First-principles data

[PBE0-D3(BJ)] gaseous Li(dmp), dmp: 3-dimethylaminopropyl: dipole moment = 5.27 D, E_HOMO = -4.24 eV, calculated HOMO–LUMO gap = 3.63 eV, ZPE = 437.0 kJ/mol, standard-state entropy at 298 K = 369 J/(mol K), harmonic IR peak position of the most intense band = 2987 cm⁻¹
[ωB97X-D3(BJ)] gaseous OsO2(NH2O)(OH): dipole moment = 3.96 D
[scalar-relativistic r2SCAN] neutral B atom interacting with a neutral Sb atom in vacuum, sign convention: + for a positive Sb end, state: lowest found: dipole moment at R = 0.9 Å = 0.89 D, dipole moment at R = 1 Å = 1.08 D, dipole moment at R = 1.1 Å = 1.04 D, dipole moment at R = 1.2 Å = 0.83 D, dipole moment at R = 1.3 Å = 0.58 D, dipole moment at R = 1.4 Å = 0.37 D
[ωB97M-V without VV10//ωB97X-D3(BJ)] gaseous SiH2(NMe3), name: dihydrido(trimethylamine)silicon: dipole moment = 5.19 D
[ωB97M-V without VV10//ωB97X-D3(BJ)] gaseous RuFCl3, name: trichlorofluororuthenium (remark: a ground state's spin is unsure): dipole moment = 0.15 D
[scalar-relativistic r2SCAN] neutral Fe atom interacting with a neutral Sr atom in vacuum, sign convention: + for a positive Sr end, state: lowest found: dipole moment at R = 2 Å = 5.02 D, dipole moment at R = 2.2 Å = 4.84 D, dipole moment at R = 2.4 Å = 0.93 D
[ωB97M-V without VV10//ωB97X-D3(BJ)] gaseous Ti(OiPr)4, name: tetraisopropoxotitanium (TTIP): dipole moment = 1.88 D
[ωB97M-V without VV10//ωB97X-D3(BJ)] gaseous SnI2, name: tin diiodide: dipole moment = 2.41 D
[scalar-relativistic r2SCAN] neutral Fe atom interacting with a neutral Cs atom in vacuum, sign convention: + for a positive Cs end, state: lowest found: dipole moment at R = 0.7 Å = 0.04 D, dipole moment at R = 0.8 Å = 1.10 D, dipole moment at R = 0.9 Å = 1.74 D, dipole moment at R = 1 Å = 1.60 D, dipole moment at R = 1.1 Å = 0.58 D, dipole moment at R = 1.2 Å = -0.36 D
[ωB97M-V without VV10//ωB97X-D3(BJ)] gaseous CoCp(CO)2, name: dicarbonyl(cyclopentadienyl)cobalt: dipole moment = 2.07 D
[scalar-relativistic r2SCAN] neutral Se atom interacting with a neutral Br atom in vacuum, sign convention: + for a positive Br end, state: lowest found: dipole moment at R = 0.3 Å = 0.49 D, dipole moment at R = 0.35 Å = 0.48 D, dipole moment at R = 0.4 Å = -0.48 D, dipole moment at R = 0.45 Å = 0.42 D, dipole moment at R = 0.5 Å = 0.44 D, dipole moment at R = 0.6 Å = 0.74 D
[scalar-relativistic r2SCAN] neutral Kr atom interacting with a neutral Nb atom in vacuum, sign convention: + for a positive Nb end, state: lowest found: dipole moment at R = 2.2 Å = -1.42 D, dipole moment at R = 2.4 Å = -1.61 D, dipole moment at R = 2.6 Å = -1.66 D, dipole moment at R = 2.8 Å = -1.58 D
[PBE0-D3(BJ)] gaseous SbCl3(NCMe), NCMe: acetonitrile: dipole moment = 3.76 D, E_HOMO = -8.25 eV, calculated HOMO–LUMO gap = 6.43 eV, ZPE = 130.0 kJ/mol, standard-state entropy at 298 K = 463 J/(mol K), harmonic IR peak position of the most intense band = 346 cm⁻¹
[ωB97M-V without VV10//ωB97X-D3(BJ)] gaseous Cu(nacnac)(PH3), name: (N,N'-dimethyl-2,4-pentanediiminato)(phosphine)copper: dipole moment = 2.31 D
[ωB97M-V without VV10//ωB97X-D3(BJ)] gaseous HfI3, name: hafnium triiodide: dipole moment = 0.01 D
[ωB97M-V without VV10//ωB97X-D3(BJ)] gaseous AlH(NMe2)2, name: bis(dimethylamido)hydridoaluminium: dipole moment = 0.85 D
[ωB97M-V without VV10//ωB97X-D3(BJ)] gaseous LaHCl2, name: dichlorohydridolanthanum: dipole moment = 3.88 D
[ωB97M-V without VV10//ωB97X-D3(BJ)] gaseous MoCl(PMe3), name: chloro(trimethylphosphine)molybdenum: dipole moment = 8.34 D
[ωB97M-V without VV10//ωB97X-D3(BJ)] gaseous BF3(SMe2), name: (dimethyl sulfide)trifluoroboron: dipole moment = 5.22 D
[PBE0-D3(BJ)] gaseous Si(OMe)3(OSiMe3): dipole moment = 0.68 D, E_HOMO = -7.96 eV, calculated HOMO–LUMO gap = 7.71 eV, ZPE = 644.0 kJ/mol, standard-state entropy at 298 K = 600 J/(mol K), harmonic IR peak position of the most intense band = 1084 cm⁻¹
[ωB97X-D3(BJ)] gaseous Ru(C2H5)(HCOO)(CO)2: dipole moment = 0.40 D
[rev-vdW-DF2] gaseous Al(C12H22N3)(Me)2 (C12H22N3 has SMILES CN(C)Cc1ccc(CNC(C)(C)C)[n-]1), from the crystal with space group P21/c, 4 formula units per primitive cell: dipole moment = 1.62 D, mean Al-N bond length = 2.129 angstrom, mean Al-C bond length = 1.989 angstrom
[PBE0-D3(BJ)] gaseous V(NtBu)Cl3: dipole moment = 4.22 D, E_HOMO = -8.27 eV, calculated HOMO–LUMO gap = 4.99 eV, ZPE = 344.6 kJ/mol, standard-state entropy at 298 K = 463 J/(mol K), harmonic IR peak position of the most intense band = 1320 cm⁻¹
[ωB97M-V without VV10//ωB97X-D3(BJ)] gaseous SiEt(NMe2), name: (dimethylamido)(ethyl)silicon: dipole moment = 2.01 D
[ωB97X-D3(BJ)] gaseous Pt(SiH2Cl)Cl(CO)2: dipole moment = 3.98 D
[PBE0-D3(BJ)] gaseous Si(NMe2)3(OtBu): dipole moment = 0.88 D, E_HOMO = -5.81 eV, calculated HOMO–LUMO gap = 5.56 eV, ZPE = 987.8 kJ/mol, standard-state entropy at 298 K = 613 J/(mol K), harmonic IR peak position of the most intense band = 1026 cm⁻¹
[scalar-relativistic r2SCAN] neutral Ne atom interacting with a neutral Zr atom in vacuum, sign convention: + for a positive Zr end, state: lowest found: dipole moment at R = 1.1 Å = -1.70 D, dipole moment at R = 1.2 Å = -1.78 D, dipole moment at R = 1.3 Å = -1.72 D, dipole moment at R = 1.4 Å = -1.65 D, dipole moment at R = 1.5 Å = -1.60 D, dipole moment at R = 1.6 Å = -2.12 D
[rev-vdW-DF2] gaseous Al2Br6, from the crystal with space group P21/c, 2 formula units per primitive cell: dipole moment = 0.00 D, lowest harmonic vibrational wavenumber = 5 cm⁻¹, mean Al-Br bond length = 2.348 angstrom
[ωB97X-D3(BJ)] gaseous WO(C2H5)Cl3: dipole moment = 2.15 D
[ωB97X-D3(BJ)] gaseous Si(CH3)3(OSiF(OSiH3)2): dipole moment = 2.64 D
[ωB97M-V without VV10//ωB97X-D3(BJ)] gaseous Mo(NMe2), name: (dimethylamido)molybdenum: dipole moment = 0.94 D
[ωB97M-V without VV10//ωB97X-D3(BJ)] gaseous AlCpCl, name: chloro(cyclopentadienyl)aluminium: dipole moment = 3.12 D